monoclinic ordered Zr₀.₂₅Ti₀.₇₅Si₀.₈₇₅Ge₀.₁₂₅ (Cm, no. 8), neutral Zr-on-Ti antisite defect (site 5 of 5), 32-atom host supercell, chemical potentials taken from the elemental phases
functional: PBEsol
defect formation enthalpy ΔHf: -0.35 eV

orthorhombic LaAu₂ (Imma, no. 74), (110) slab, 7.8 Å thick film
functional: PBEsol
electronic density of states near the Fermi level (within about 0.2 eV): 0.766 states/eV per atom

ZnPo (F-43m), (110) surface, 6.7 Å film
functional: PET-MAD-S 1.6 (machine-learned potential)
γ_surf: 0.34 J m⁻²

La5YAg4 (P4/mmm), (110) surface, 10.6 Å film
functional: r2SCAN
average nearest-neighbor distance: 3.164 angstrom
z_max − z_min of the slab's atomic positions: 8.366 angstrom
minimum nearest-neighbour distance: 3.097 angstrom

monoclinic TaW₈Mo₃ (C2/m, no. 12), neutral W-on-Mo antisite defect (next to 1 Mo and 7 W), 36-site supercell
functional: HSE06
electronic density of states near the Fermi level (within about 0.4 eV): 0.347 states/eV per atom

tetragonal La₂RuPt₃As₄ (P4̄m2, no. 115), neutral As vacancy (site 3 of 3), 30-site supercell
functional: r2SCAN
mean radial displacement of the defect's first coordination shell (positive outward): 0.095 angstrom
maximum host-atom displacement: 0.150 angstrom

trigonal La₆RhCo₂ (P3̄1m, no. 162), (112̄0) slab, 13.9 Å thick film
functional: PBEsol
electronic density of states near the Fermi level (within about 0.2 eV): 1.104 states/eV per atom

tetragonal CrIr₂Rh (I4/mmm, no. 139)
functional: PBEsol
elastic constant C12: 247.4 GPa
elastic constant C13: 215.6 GPa
elastic constant C33: 496.9 GPa
elastic constant C44: 252.4 GPa
highest spin moment of any atom: 1.155 μB
Poisson's ratio νH in the Hill approximation: 0.239